First-principles data

With r2SCAN ΔSCF, we obtain for an O atom (neighbours Ga at 1.77 Å (which has 4 O), In at 2.13 Å (4 O), In at 2.14 Å (6 O); 2.95 Å from the defect) at an O vacancy (charge 0; the missing O was bonded to 3 Ga; nearest metals Ga at 1.5 Å, In at 2.2 Å, Ga at 2.8 Å, Ga at 2.9 Å and Ga at 3.4 Å) in amorphous In-Ga mixed oxide with a molar In-to-Ga ratio of 1:2 (remark: not checked against measurements; a learned potential made the glass) an O 1s binding energy relative to the average for oxygen in the defect-free film of -0.86 eV.

With DFT-LDA, we obtain for cation-deficient rocksalt ZnO with 12.5% Y and 6.25% compensating vacancies on the cation sublattice (stress-free, Zn39Y6O48 SQS supercell, one configuration) (remark: the same calculation in HSE06 missed its lab check) a calculated band-gap energy (counting any defect levels) of 1.59 eV.

Calculations on P42/nmc-phase ZrO2 with 12.5% Y and 6.25% Si cation substitution, compensated by vacancies on 3.12% of the O sites (stress-free, Zr26Y4Si2O62 SQS supercell, one configuration) with DFT-LDA (remark: not checked against measurements; the tetragonal cell is distorted, and is tetragonal only on average) yield a direction-averaged optical permittivity of 5.21.

Calculations on a Zn atom (bonded to 5 O at 1.89 to 2.46 Å) in amorphous In-Zn oxide (In:Zn = 1:5) (defect-free, quenched sample 4) with HSE06 on r2SCAN geometries (remark: such values missed their lab check; a learned potential made the glass) yield a ⁶⁷Zn C_Q of -20.9 MHz.

With r2SCAN meta-GGA, we obtain for K on the Sr site (K_Sr) in cubic STO (Pm-3m, cubic) (remark: the perfect host is probably unstable at 0 K; this charge state isn't settled) a potassium Bader net charge at a total defect charge of +1 of 0.83 e.

With B3LYP-D4/C-PCM, we obtain for the second transition state in the aqueous cleavage of the Ga-N bond of GaF2(H2O)-NHGa(OH)2(H2O) (a cluster model of GaN) by H2O2 (keeping its O-O bond) (3 further explicit waters, etchant at 1 mol/L, a path on which the metal first binds the new group; at this point: Ga-N breaks) a d(Ga–N) for the bond to the leaving group of 3.059 Å and a magnitude of the unstable-mode frequency of 119 1/cm.

Calculations on an F atom (bonded to 3 La of the surface; F-surface La 2.46 to 2.59 Å) of reacted XeF2 (split into Xe (on La) and 2 × F (on La)) on clean hexagonal La2O3(0001) (adsorption density 0.83 nm⁻²) with r2SCAN ΔSCF on r2SCAN+rVV10 geometries (remark: its lab check passed, but had no case like this; other products may be lower; a little less sure, as it converged slowly) yield a F 1s binding energy (referenced to the vacuum level of the adsorbate-free surface, calibrated to one measured line) of 689.06 eV.

Calculations on vacancy-assisted Os migration in Mo2C (dimolybdenum carbide) (Pbcn, orthorhombic) (Mo-site substitution plus Mo vacancy, a < c < b cell convention) with optB86b-vdW on r2SCAN geometries (remark: the same calculation in r2SCAN missed its lab check) yield an activation energy for diffusion with a frozen-in vacancy concentration of 2.41 eV.

Calculations on the reaction O-H* + GeCl4 + NMe3 → O-GeCl3* + NMe3·HCl (first ligand exchange) on α-cristobalite SiO2(101) slab with 4.9 single Si–OH groups per square nanometer of surface (slab area 1.63 nm² per cell) with rev-vdW-DF2//r2SCAN+rVV10 (remark: r2SCAN+rVV10 missed its lab check on barriers) yield a reaction barrier with respect to the adsorbed initial state of 0.60 eV, a transition-state energy relative to the separated reactants of -0.75 eV, an Eb,rev from an intermediate state of 0.95 eV and an overall Ea (max. rise from any state to a later state, incl. desorption) of 1.25 eV.

Calculations on an F atom (bonded to Ta; F-Ta 1.87 Å) of intact adsorbed TaF5 on RuAl(110) (clean surface) (adsorption density 1.00 nm⁻²) with r2SCAN ΔSCF on r2SCAN+rVV10 geometries (remark: not checked against measurements) yield a ΔEB(F 1s) + Φ(adsorbate-free surface), relative to the average over 5 F bonded to Ta in gaseous TaF5 of -3.60 eV, an initial-state part of the F 1s shift (relative to F bonded to Ta in gaseous TaF5, a mean over 5 such atoms, after adding the adsorbate-free surface's work function) of -0.85 eV and a final-state (screening) part of the F 1s shift (relative to F bonded to Ta in gaseous TaF5, a mean over 5 such atoms, after adding the adsorbate-free surface's work function) of -2.75 eV.

Calculations on an O atom (bonded to 1 Ga and 2 Zn; 2.67 Å from the defect) at an O vacancy holding one H (charge +1; as H on metal; the missing O was bonded to 2 In and 1 Ga; nearest metals Ga at 1.9 Å, In at 1.9 Å, In at 2.5 Å, Ga at 2.9 Å and Zn at 3.0 Å) in amorphous In-Ga-Zn oxide (In:Ga:Zn = 2:3:1) with r2SCAN meta-GGA (remark: such values missed their lab check; a learned potential made the glass) yield a C_Q(¹⁷O) of 5.76 MHz and a quadrupole asymmetry parameter η of 0.64.

Calculations on a single adsorbed manganese atom on (111)-oriented copper strained 3% in biaxial tension with r2SCAN+rVV10 yield a dTS(ad–Cu), shortest, lowest-barrier hop of 2.41 Å, an adatom height at the transition state of the easiest hop, relative to the clean surface's outermost atom of 1.92 Å, a Bader charge at the transition state of the lowest-barrier hop of 0.55 e and an abs(μ_spin) on the adatom (Hirshfeld, easiest-hop saddle) of 4.87 μB.

With r2SCAN+rVV10//rev-vdW-DF2, we obtain for the reaction Mo(CH2CHCH2)Cp(CO)2* → Mo(cyclo[CCHCHCHCH])(CH2CHCH2)(CO)2* + H* on Mo(321) precovered with 10.8 NH per nm² (cell cross-section 1.67 nm^2) (remark: the same calculation in rev-vdW-DF2 missed its lab check on clean surfaces' barriers; an adsorbed state may be short-lived; it may split as it lands; the barrier may be far too high, as the top wasn't joined to the reactant; no saddle, as the path falls straight to the products) a forward barrier on the proposed reaction coordinate, measured from the adsorbed reactant of 0.59 eV.

With RPBE, we obtain for F in fcc Ir: grain-boundary diffusion, Σ9 (114)[1-10] symmetric tilt (remark: the same calculation in r2SCAN missed its lab check) an energy change on segregation from the lowest-energy site in bulk Ir (negative if energetically favourable) of -1.54 eV.

With ωB97M-V/SMD//B3LYP-D4, we obtain for the second intermediate in the aqueous cleavage of the Si-Si bond of Si(OH)3-SiH(SiH3)2 (a cluster model of silicon) by water (3 further explicit waters, in pure water, associative path; at this point: with the bond broken and a new group on the center) a q_IAO(central Si) of 1.95 e and an IAO charge on the leaving Si of -0.42 e.

Calculations on AlAs:Si (F-43m, [Si] = 1.4×10²¹ cm⁻³, 6.25% of the Al sublattice) (neutral dopants in a periodic supercell, undoped r2SCAN lattice parameters, without SOC) with LAK on r2SCAN geometries (remark: the same calculation in HSE06 missed its lab check; the Fermi level is uncertain) yield a Fermi energy measured from the top of the valence band of 2.483 eV.

Calculations on perovskite BaTiO3 with 1 Nb for Ti and 1 N for O in 8 formula units (lowest arrangement found, stress-free, space group Cm, pseudocubic axes a ≤ b ≤ c) with DFT (PBEsol) (remark: the same calculation in r2SCAN+rVV10 missed its lab check; the cell is polar, so this may be a frozen ferroelectric's response) yield an a-axis soft-mode frequency of 156 1/cm, a wavenumber of the soft transverse optical phonon polarised along b of 156 1/cm, a soft TO mode frequency for E ∥ c of 156 1/cm, a soft-mode dielectric strength normalised to the sum over all polar phonons (E ∥ a) of 0.21, a soft-mode fraction of the ionic dielectric tensor component ε_ion,bb of 0.21 and a Δε_soft/ε_ion along c of 0.21.

With HSE06 hybrid DFT, we obtain for a Si dangling bond (backed by two O and one Ge) near the interface of SiO2 on Ge(001) (1.1 Å into the amorphous SiO2 from interface 2, total charge +1, reaction: Si-H → bare Si + H in a nearby bond) (remark: one path at one site in one model; a route with other bond changes is lower; the climb out of an intermediate well exceeds this barrier; more than one step, with one saddle converged; this method missed its lab check) an Ea,rev of 0.29 eV.

Calculations on Mn_5 cluster adsorbed on a freestanding MoS2 monolayer with a top-side S vacancy concentration of 1/16 (most favorable adsorption geometry found, cluster unreacted with the surface) with r2SCAN+rVV10 (remark: this method missed its lab check; rests on an intact structure that is metastable against reacting with the surface; the flat form isn't level) yield an E_bind per atom, free-atom reference (positive = stable) of 2.34 eV.

Calculations on CH3CCHCCH3(a) → CH3CCHCCH2(a) + H(a) on the Al-terminated (100) face of NiAl with harmonic transition-state theory on rev-vdW-DF2 (remark: this method missed its lab check on barriers) yield a log10 of the forward rate constant in s⁻¹ at 200 °C of 1.5, a log10 of the forward rate constant in s⁻¹ at 300 °C of 3.4, a log10 of the forward rate constant in s⁻¹ at 400 °C of 4.8 and a common logarithm of the rate constant of the back reaction in s⁻¹ per site, at 300 °C and unit coverages of 4.0.

With HSE06 hybrid DFT, we obtain for missing O atom with H added, near the boundary of amorphous Al2O3 on amorphous SiO2 (distance from interface 1 into the amorphous Al2O3: 5.2 Å) (remark: one site in one model; includes a wider rearrangement of the stack; a lower structure may be missing; the passivant doesn't stay bonded at the defect; its depth differs with its charge; not checked against measurements) a detachment energy of hydrogen as a free atom when the Fermi level lies at the valence band edge of amorphous Al2O3 of 6.01 eV and an energy gain on capture of a free H atom (positive if bound), Fermi level at the centre of the a-Al2O3 gap of 3.29 eV.

With r2SCAN meta-GGA, we obtain for a single absorbed water molecule (intact H₂O or 2 OH) in bulk amorphous In-Ga oxide, In:Ga = 2:1 (remark: a learned potential made the glass; not checked against measurements, and a related check on crystals missed) a standard deviation over sites beside voids of the energy as two hydroxyls minus that as the intact molecule of 0.37 eV.

Calculations on Ir on the Al site (Ir_Al) in alpha-aluminum oxide (R-3c, rhombohedral) (charge -1, spin 1/2, about C1 symmetry, nucleus: O with 3 Al at 1.83 to 2.00 Å and 1 Ir at 2.08 Å, 2.08 Å from the atom with the most spin) with HSE06 hybrid DFT yield a smallest-magnitude principal value of the ¹⁷O hyperfine tensor of -6.03 MHz, an oxygen-17 hyperfine interaction tensor eigenvalue with the middle absolute value of -6.23 MHz, a principal component of A(¹⁷O) with the largest absolute value of -12.0 MHz and a core-polarisation term of the isotropic ¹⁷O HFCC of 0.73 MHz.

Calculations on SiF4 + CH3C(O)OH → SiF3OC(CH3)(O) + HF (gas-phase protonolysis) with ωB97X-D3(BJ) yield a r_Si–O (new bond in product 1) of 1.64 Å, a MBO(Si–O) for the new bond in the first product of 1.20, a Hirshfeld stockholder charge on the first product's silicon atom of 0.65 e, a distance between the newly bonded H and F atoms in the second product of 0.93 Å and a H-F Mayer BO (bond formed, product 2) of 0.97.